O vacancy in TaN(001)/m-HfO2(001)/TaN(001), 3-fold Hf-coordinated site in m-HfO2, 4.6 Å from the electrode's outermost plane at interface 2, 7.5×10¹³ cm⁻² by r²SCAN (remark: one site in one model) => formal charge state of the defect at the electrode's EF 0.00 e, closest Hf-Hf approach across the vacancy 3.53 Å
Si site occupied by La in a stack of amorphous SiO2 between two W(110) contacts with an extra 1.8 O per nm², 4-fold O-coordinated site in a-SiO2, 9.5 Å from the electrode's outermost plane at interface 1, 8.8×10¹³ cm⁻² by HSE (remark: one site in one model) => formal charge state of the defect at the electrode's EF -1 e, ΔN_Bader of the electrode due to the defect (positive for electrons gained) -0.43, d(La–O), shortest bond of the La atom 2.21 Å, Bader effective charge of the La atom (negative = electrons gained) 2.24 e
La on Hf's site in a stack of monoclinic HfO2(010) between Pt(111) electrodes, 10.5 Å from the electrode's outer plane at interface 2, in the monoclinic HfO2, at a site bonded to 7 O, 9.4×10¹³ per cm² by HSE (remark: one site in one model; run without spin) => formal charge state of the defect at the electrode's EF -1 e, ΔN_Bader of the electrode due to the defect (positive for electrons gained) -0.39, d(La–O), shortest bond of the La atom 2.25 Å, Bader effective charge of the La atom (negative = electrons gained) 2.18 e
V_O defect in a stack of m-HfO2(010) sandwiched between TiN(001) electrodes, with added O at an areal density of 3.7 nm⁻², 4-fold Hf-coordinated site in m-HfO2, 9.6 Å from the electrode's outermost plane at interface 1, 9.4×10¹³ cm⁻² by LAK (remark: one site in one model; another charge is nearly as low) => formal charge state of the defect at the electrode's EF 0.00 e, ΔN_Bader of the electrode due to the defect (positive for electrons gained) 0.00